According to PET-OMat-S+D3(BJ) (machine-learned potential), Al3InGa2Se4S2 (space group Cm) has a bulk modulus B0 of 30 GPa.